Calculated properties

Crystal & Symmetry & System & Theory & Remark & Result \\
\hline
monoclinic hafnium oxide & - & (C$_{O}$ + La$_{Hf}$) complex, on O bonded to 4 Hf at 2.20 Å on average, magnetization 1 μB per cell at charge -2 and 0 μB per cell at charge -3, not the lowest-energy form at charge -3 & HSE06 hybrid DFT & the pair isn't bound at some charges; the host also self-traps holes; such values missed their lab check & emission linewidth at 0 K for hole capture by the -3 charge state 0.48 eV \\
rutile titanium dioxide & P4$_{2}$/mnm & Co$_{Ti}$, overall spin moment 1 μB when the defect charge is 0, 2 μB when it is -1, metastable arrangement when it is -1 & HISS & the same atoms are lower as another defect; a lower electronic state was found; depends on the cell's size; such values missed their lab check & emission FWHM at 0 K for electron capture in charge state 0 0.60 eV \\
4H-silicon carbide & - & (Be$_{Si}$ + Mg$_{Si}$) complex, at two h-type Si lattice sites, spin moment 1 μB in the -1 charge state and 0 μB in the -2 charge state, the -2 state being metastable rather than the lowest-energy form & HISS & the spin is unsure; such values missed their lab check & emission FWHM at 0 K for electron capture in charge state -1 0.47 eV; emission linewidth at 0 K for hole capture by the -2 charge state 0.41 eV \\
diamond-cubic germanium & - & (C$_{Ge}$ + N$_{Ge}$) complex, M$_{tot}$ = 1 μ_B at q = 0, M$_{tot}$ = 0 μ_B at q = -1 & HISS & such values missed their lab check & emission FWHM at 0 K for electron capture in charge state 0 0.14 eV; emission linewidth at 0 K for hole capture by the -1 charge state 0.14 eV \\
diamond cubic silicon & - & (Al$_{Si}$ + Pt$_{Si}$) complex, M$_{tot}$ = 0 μ_B at q = +1, M$_{tot}$ = 1 μ_B at q = 0 & HISS & such values missed their lab check & emission FWHM at 0 K for electron capture in charge state +1 0.11 eV; emission linewidth at 0 K for hole capture by the 0 charge state 0.10 eV \\
w-aluminum nitride & - & (Ge$_{Al}$ + V$_{N}$) complex, overall spin moment 1 μB when the defect charge is -1, 0 μB when it is -2, metastable arrangement when it is -1 & r2SCAN meta-GGA & one charge is never the lowest (negative U); such values missed their lab check & emission linewidth at 0 K for hole capture by the -2 charge state 0.46 eV \\
cubic Sc2O3 & Ia-3 & N on O's site, net spin 1 μB at charge +4 and 2 μB at charge +3, in a metastable form at charge +4 & HISS & may be a broken-symmetry spin state; one charge is never the lowest (negative U); an unsure charge correction; such values missed their lab check & emission FWHM at 0 K for electron capture in charge state +4 0.68 eV \\
HZO (HfZrO$_{4}$) & Pc & Au$_{Hf}$, overall spin moment 1 μB when the defect charge is -4, 0 μB when it is -5, metastable arrangement when it is -4 & HISS & one charge is never the lowest (negative U); it has rearranged away from the named sites; an unsure charge correction; such values missed their lab check & emission FWHM at 0 K for electron capture in charge state -4 0.48 eV \\
zinc-blende GaP & F-43m & Pd on Ga's site, net spin 3 μB at charge 0 and 2 μB at charge -1 & HSE06 hybrid DFT & the spin is unsure; such values missed their lab check & emission FWHM at 0 K for electron capture in charge state 0 0.12 eV; emission linewidth at 0 K for hole capture by the -1 charge state 0.15 eV \\
cubic boron nitride (BN) & F$\bar{4}$3m & V$_{N}$, M$_{tot}$ = 0 μ_B at q = +1, M$_{tot}$ = 1 μ_B at q = 0 & DD-r2SCAN & such values missed their lab check & emission FWHM at 0 K for electron capture in charge state +1 0.46 eV; emission linewidth at 0 K for hole capture by the 0 charge state 0.78 eV \\
beta-silicon nitride & - & (P$_{Si}$ + O$_{i}$) complex, overall spin moment 1 μB when the defect charge is -2, 0 μB when it is -3, metastable arrangement when it is -2 & DD-r2SCAN & it has rearranged away from the named sites; one charge is never the lowest (negative U); such values missed their lab check & emission FWHM at 0 K for electron capture in charge state -2 0.75 eV; emission linewidth at 0 K for hole capture by the -3 charge state 0.61 eV \\
wurtzite ZnO & P63mc & Cu on Zn's site next to a vacancy of Zn, net spin 4 μB at charge +1 and 3 μB at charge 0 & HISS & the spin is unsure; such values missed their lab check & emission FWHM at 0 K for electron capture in charge state +1 0.47 eV \\